Computed values

Sr2Pt(OH)2S2 in C2/m; r²SCAN; magnetic moment 0.00 μB per atom